Calculated properties

Crystal  System  Method  Remark  Result
C2H2* → CHC* + H* on Rh(100)  -  r2SCAN+rVV10//rev-vdW-DF2  the same calculation in rev-vdW-DF2 missed its lab check  activation energy (E_a) relative to the adsorbed reactant state 0.75 eV; transition-state energy referenced to the vapor-phase reactant -2.91 eV
dissociation of adsorbed SiI3 into SiI2* and I* on Si-terminated Mo5Si3(110)  -  RPBE//rev-vdW-DF2  the barrier may be too low, as DFT didn't follow the whole path; the saddle is mainly another motion than the bond's breaking  activation energy (E_a) relative to the adsorbed reactant state 0.06 eV
reaction Ru(chd)(CO)3* → Ru(CO)3* + chd* on Ru(10-15) precovered with 5.9 O per nm²  1.69 nm² cell, chd: 1,3-cyclohexadiene  r2SCAN+rVV10//rev-vdW-DF2  the same calculation in rev-vdW-DF2 missed its lab check on clean surfaces' barriers; a ligand is bound by another atom than usual; the layer rearranges into a higher form than its reference, and a lower one may exist; an adsorbed state may be short-lived; the barrier may be far too high, as the path may not begin at the reactant's lowest pose; the search may have missed a lower arrangement of the layer; DFT didn't follow the whole path  activation energy (E_a) relative to the adsorbed reactant state 1.68 eV
reaction MoCp2Cl2* → MoCp2Cl* + Cl* on Mo(110) precovered with 11.4 H per nm²  1.75 nm² cell  r2SCAN+rVV10//rev-vdW-DF2  the same calculation in rev-vdW-DF2 missed its lab check on clean surfaces' barriers; an adsorbed state may be short-lived; the top lies below the separated reactants or products  activation energy (E_a) relative to the adsorbed reactant state -0.08 eV
reaction Al(CH3CH(CH2)CH3)(N(CH3)2)* → Al(CH3CH(CH2)CH3)* + N(CH3)2* on Al-terminated D023-ZrAl3(110)  -  rev-vdW-DF2  this method missed its lab check  activation energy (E_a) relative to the adsorbed reactant state 0.74 eV
reaction Ir(C2H4)2(acac)* → Ir(CH3C(O)CC(CH3)O)(C2H4)2* + H* on Ir(111) precovered with 11.2 Al per nm²  1.61 nm² cell, acac: acetylacetonate  optB88-vdW//rev-vdW-DF2  the same calculation in rev-vdW-DF2 missed its lab check on clean surfaces' barriers; the surface itself rearranges; an adsorbed state may be short-lived; the barrier may be too high, as the path starts above the reactants' lowest state; the search may have missed a lower arrangement of the layer  activation energy (E_a) relative to the adsorbed reactant state 1.96 eV
the reaction AlH(CH3)2* → Al(CH3)2* + H* on Al-terminated Al3Ti(110) precovered with 6.4 I per nm²  1.4 nm² cell  optB88-vdW//rev-vdW-DF2  the same calculation in rev-vdW-DF2 missed its lab check on clean surfaces' barriers; the surface itself rearranges; the layer rearranges into a lower form than its reference; an adsorbed state may be short-lived; the layer has a lower arrangement that the search missed; the barrier may be far too high, as the path may not begin at the reactant's lowest pose; counts from the reactant's rearranged layer; the top may be too high, as its layer is in a higher form than the reactant's  activation energy (E_a) relative to the adsorbed reactant state 0.44 eV
reaction Al(N(CH3)2)2(iPr-amd)* → Al(N(CH3)2)2* + iPr-amd* on Al-terminated Ni2Al3(10-11)  iPr-amd: N,N'-diisopropylacetamidinate  optB88-vdW//rev-vdW-DF2  the same calculation in rev-vdW-DF2 missed its lab check  activation energy (E_a) relative to the adsorbed reactant state 1.24 eV; transition-state energy referenced to the vapor-phase reactant -1.37 eV
elementary step Si3H8* → SiH3SiH2SiH2* + H* on CoSi(100) (Co/Si termination) precovered with 1.9 cyclopentadienyl (Cp) per nm²  1.56 nm² cell  RPBE//rev-vdW-DF2  an adsorbate has partly split; an adsorbed state may be short-lived; it may split as it lands  activation energy (E_a) relative to the adsorbed reactant state 0.25 eV
MoSi2(110) surface step SiHF2(a) → SiF2(a) + H(a) (tetragonal phase, Mo/Si-terminated)  -  r2SCAN+rVV10//rev-vdW-DF2  the same calculation in rev-vdW-DF2 missed its lab check; the saddle has no imaginary mode on a rigid slab; the saddle is mainly another motion than the bond's breaking  activation energy (E_a) relative to the adsorbed reactant state 0.26 eV
reaction Ru(C6H6)(chd)* → Ru(cyclo[CCHCHCHCHCH])(chd)* + H* on Al-terminated RuAl(100) precovered with 16.1 H per nm²  1.61 nm² cell, chd: 1,3-cyclohexadiene  RPBE//rev-vdW-DF2  the barrier may be too high, as the path starts above the reactants' lowest state  activation energy (E_a) relative to the adsorbed reactant state 1.27 eV
HfSi(210) surface reaction SiHCl2* → SiCl2* + H* (Si-terminated slab, cell edges b < c < a)  -  optB88-vdW//rev-vdW-DF2  the same calculation in rev-vdW-DF2 missed its lab check  activation energy (E_a) relative to the adsorbed reactant state 0.71 eV